Calculated properties

CaWB4 (P6/mmm) by r2SCAN → zz component of the B electric-field-gradient tensor in its principal axis system 0.34 ×10²¹ V/m², B quadrupolar asymmetry parameter ηQ 0.00, B quadrupolar coupling magnitude 0.332 MHz, highest NQR transition frequency for B 0.166 MHz
YbAl2Ge2 (P-3m1) by r2SCAN → zz component of the Al electric-field-gradient tensor in its principal axis system 0.00 ×10²¹ V/m², zz component of the Ge electric-field-gradient tensor in its principal axis system -0.02 ×10²¹ V/m²
CuHg2TeO6 (C2/m) by r²SCAN+U → zz component of the Cu electric-field-gradient tensor in its principal axis system -13.9 ×10²¹ V/m², Cu quadrupolar asymmetry parameter ηQ 0.01, Cu quadrupolar coupling magnitude 74.1 MHz, highest NQR transition frequency for Cu 37.0 MHz, zz component of the Te electric-field-gradient tensor in its principal axis system -9.53 ×10²¹ V/m², Te quadrupolar asymmetry parameter ηQ 0.13
HfZrTiPd4As4 (Pm) by r2SCAN → zz component of the Hf electric-field-gradient tensor in its principal axis system -7.72 ×10²¹ V/m², Hf quadrupolar asymmetry parameter ηQ 0.04, Hf quadrupolar coupling magnitude 629 MHz, highest NQR transition frequency for Hf 135 MHz, zz component of the Zr electric-field-gradient tensor in its principal axis system -3.37 ×10²¹ V/m², Zr quadrupolar asymmetry parameter ηQ 0.01
V4C2P (Cmcm) by r2SCAN → zz component of the C electric-field-gradient tensor in its principal axis system -0.83 ×10²¹ V/m², C quadrupolar asymmetry parameter ηQ 0.47, zz component of the P electric-field-gradient tensor in its principal axis system -2.25 ×10²¹ V/m², P quadrupolar asymmetry parameter ηQ 0.82
BiCuOTe (P4/nmm) by r2SCAN → zz component of the Bi electric-field-gradient tensor in its principal axis system -9.66 ×10²¹ V/m², Bi quadrupolar asymmetry parameter ηQ 0.00, Bi quadrupolar coupling magnitude 98.6 MHz, highest NQR transition frequency for Bi 16.4 MHz, zz component of the Cu electric-field-gradient tensor in its principal axis system -0.86 ×10²¹ V/m², Cu quadrupolar asymmetry parameter ηQ 0.00
K2MnP2S7 (P-1) by r²SCAN+rVV10 → zz component of the Mn electric-field-gradient tensor in its principal axis system 1.16 ×10²¹ V/m², Mn quadrupolar asymmetry parameter ηQ 0.96, Mn quadrupolar coupling magnitude 9.28 MHz, highest NQR transition frequency for Mn 2.47 MHz
Cs2Ag2TiS4 (P42/mcm) by r²SCAN+rVV10 → zz component of the Ti electric-field-gradient tensor in its principal axis system -1.35 ×10²¹ V/m², Ti quadrupolar asymmetry parameter ηQ 0.00, Ti quadrupolar coupling magnitude 8.08 MHz, highest NQR transition frequency for Ti 1.73 MHz, zz component of the S electric-field-gradient tensor in its principal axis system 4.63 ×10²¹ V/m², S quadrupolar asymmetry parameter ηQ 0.56
C18H10F8N2O2 (C2/c) by r²SCAN+rVV10 → zz component of the O electric-field-gradient tensor in its principal axis system -14.1 ×10²¹ V/m², O quadrupolar asymmetry parameter ηQ 0.34, O quadrupolar coupling magnitude 8.75 MHz, highest NQR transition frequency for O 2.57 MHz, zz component of the N electric-field-gradient tensor in its principal axis system -8.09 ×10²¹ V/m², N quadrupolar asymmetry parameter ηQ 0.03
BaAg2SnF8 (P2/m) by r2SCAN → zz component of the Ag electric-field-gradient tensor in its principal axis system 10.6 ×10²¹ V/m², Ag quadrupolar asymmetry parameter ηQ 0.21, zz component of the Ba electric-field-gradient tensor in its principal axis system -15.3 ×10²¹ V/m², Ba quadrupolar asymmetry parameter ηQ 0.52, Ba quadrupolar coupling magnitude 87.3 MHz, highest NQR transition frequency for Ba 45.6 MHz
FeCo2RhN (P4/mmm) by r2SCAN → zz component of the Rh electric-field-gradient tensor in its principal axis system 0.10 ×10²¹ V/m², Rh quadrupolar asymmetry parameter ηQ 0.00, zz component of the N electric-field-gradient tensor in its principal axis system 0.53 ×10²¹ V/m², N quadrupolar asymmetry parameter ηQ 0.00, N quadrupolar coupling magnitude 0.262 MHz, highest NQR transition frequency for N 0.196 MHz
Na3Mg2CoO6 (C2/m) by r²SCAN+U → zz component of the Mg electric-field-gradient tensor in its principal axis system 0.92 ×10²¹ V/m², Mg quadrupolar asymmetry parameter ηQ 0.11, Mg quadrupolar coupling magnitude 4.41 MHz, highest NQR transition frequency for Mg 1.32 MHz, zz component of the Co electric-field-gradient tensor in its principal axis system 17.4 ×10²¹ V/m², Co quadrupolar asymmetry parameter ηQ 0.14
Ac2MgFeO6 (C2/m) by r²SCAN+U → zz component of the Ac electric-field-gradient tensor in its principal axis system 10.9 ×10²¹ V/m², Ac quadrupolar asymmetry parameter ηQ 0.54
MgAg2Ga2 (C2/m) by r2SCAN → zz component of the Ga electric-field-gradient tensor in its principal axis system -5.88 ×10²¹ V/m², Ga quadrupolar asymmetry parameter ηQ 0.38, Ga quadrupolar coupling magnitude 24.3 MHz, highest NQR transition frequency for Ga 12.5 MHz
Mg2Pd5Zn5 (C2/m) by r2SCAN → zz component of the Mg electric-field-gradient tensor in its principal axis system 0.64 ×10²¹ V/m², Mg quadrupolar asymmetry parameter ηQ 0.06, Mg quadrupolar coupling magnitude 3.07 MHz, highest NQR transition frequency for Mg 0.920 MHz
La8NiRh5 (I-4) by r2SCAN → zz component of the Ni electric-field-gradient tensor in its principal axis system -7.79 ×10²¹ V/m², Ni quadrupolar asymmetry parameter ηQ 0.00, Ni quadrupolar coupling magnitude 30.5 MHz, highest NQR transition frequency for Ni 15.3 MHz
RaSr2In6O12 (P-6) by r2SCAN → zz component of the Ra electric-field-gradient tensor in its principal axis system 67.8 ×10²¹ V/m², Ra quadrupolar asymmetry parameter ηQ 0.00
K2LiNp3S8 (P1) by r²SCAN+rVV10 → zz component of the Li electric-field-gradient tensor in its principal axis system 0.078 ×10²¹ V/m², Li quadrupolar asymmetry parameter ηQ 0.55, Li quadrupolar coupling magnitude 0.076 MHz, highest NQR transition frequency for Li 0.040 MHz
SrEuZrTiO6 (F-43m) by r2SCAN → zz component of the Sr electric-field-gradient tensor in its principal axis system 0.00 ×10²¹ V/m², zz component of the Eu electric-field-gradient tensor in its principal axis system 0.00 ×10²¹ V/m², zz component of the Zr electric-field-gradient tensor in its principal axis system 0.00 ×10²¹ V/m², zz component of the Ti electric-field-gradient tensor in its principal axis system 0.00 ×10²¹ V/m², zz component of the O electric-field-gradient tensor in its principal axis system 0.80 ×10²¹ V/m², O quadrupolar asymmetry parameter ηQ 0.80
Pt3CuSi5 (C2/c) by r2SCAN → zz component of the Cu electric-field-gradient tensor in its principal axis system 1.77 ×10²¹ V/m², Cu quadrupolar asymmetry parameter ηQ 0.23, Cu quadrupolar coupling magnitude 9.41 MHz, highest NQR transition frequency for Cu 4.75 MHz
NaAg2CrCl6 (P2_1/c) by r²SCAN+U → zz component of the Cr electric-field-gradient tensor in its principal axis system 0.99 ×10²¹ V/m², Cr quadrupolar asymmetry parameter ηQ 0.62, Cr quadrupolar coupling magnitude 3.59 MHz, highest NQR transition frequency for Cr 1.91 MHz
Ba4Nd2Cu2O9 (P-4n2) by r²SCAN+U → zz component of the Ba electric-field-gradient tensor in its principal axis system -13.0 ×10²¹ V/m², Ba quadrupolar asymmetry parameter ηQ 0.79, Ba quadrupolar coupling magnitude 74.2 MHz, highest NQR transition frequency for Ba 40.8 MHz, zz component of the Cu electric-field-gradient tensor in its principal axis system -7.63 ×10²¹ V/m², Cu quadrupolar asymmetry parameter ηQ 0.06
BaMg2GeSi (I4mm) by r2SCAN → zz component of the Ba electric-field-gradient tensor in its principal axis system 7.35 ×10²¹ V/m², Ba quadrupolar asymmetry parameter ηQ 0.00, Ba quadrupolar coupling magnitude 41.9 MHz, highest NQR transition frequency for Ba 21.0 MHz, zz component of the Mg electric-field-gradient tensor in its principal axis system 0.28 ×10²¹ V/m², Mg quadrupolar asymmetry parameter ηQ 0.69
SrYSb (I4/mmm) by r²SCAN+rVV10 → zz component of the Sb electric-field-gradient tensor in its principal axis system -1.06 ×10²¹ V/m², Sb quadrupolar asymmetry parameter ηQ 0.00, Sb quadrupolar coupling magnitude 13.9 MHz, highest NQR transition frequency for Sb 4.16 MHz